Compound	Symmetry	Case	Theory	Result
CrSi2-type tantalum digermanide	-	-	DFT (LDA)	formation energy from the elements -0.32 eV per atom
monoclinic AgBiMo₂O₈	C2/m	-	r2SCAN+rVV10	cell volume per atom 13.0 Å³/atom
Zn5TeSe4	I-4	-	DFT (r2SCAN)	bulk modulus B 62 GPa
trigonal BaMg₂P₂ (202̄1)	P3̄m1	-	r2SCAN+rVV10	specific surface energy 0.80 J m⁻²
monoclinic CsCu₂Se₃	C2/m	-	r2SCAN+rVV10	formation energy from the elements -0.39 eV per atom
monoclinic Cu2GeS3	Cc	-	DD-r2SCANH with spin-orbit coupling	minimum direct energy gap less the fundamental gap with the dielectric-dependent hybrid DD-r²SCANH 0.00 eV
orthorhombic Rb₂Cu₂SnTe₄	Fmm2	-	r2SCAN+rVV10	cell volume per atom 30.6 Å³/atom
monoclinic PdSbO₄	P2₁/c	ISPIN = 1	DFT (r2SCAN)	ρ_calc 6.94 g/cc; cohesion energy 4.03 eV per atom; DOS at the Fermi level 0.45 per eV per atom
SnGe3	P-4m2	dilute Bi solute	DFT (r2SCAN)	solution energy of Bi 0.89 eV; dissolution energy of bismuth at saturation 0.89 eV; relaxation volume of the Bi solute 24.3 Å^3
TaMo2O6	P42nm	-	r2SCAN+U+rVV10	cell volume per atom 11.8 Å³/atom
Ca2SbH	P4/nmm	-	DFT (r2SCAN)	cell volume per atom 22.8 Å³/atom
GeTeS	P21/c	-	r2SCAN+rVV10	self-trapped hole (STH) level above Ev 0.51 eV; STH binding energy 0.10 eV
orthorhombic V₁₂RhGe₃	Pmmm	-	DFT (r2SCAN)	net magnetization 0.00 Bohr magnetons per atom
In24RhAs7Se24	Cm	-	r2SCAN+rVV10	cell volume per atom 28.8 Å³/atom
monoclinic tin diselenide (1 0 0)	P2₁/c	-	r2SCAN+rVV10	E_vac − E_VBM 6.15 eV
BeAl2SiN4	Pc	-	hybrid DFT (HSE06)	calculated lowest direct bandgap 6.51 eV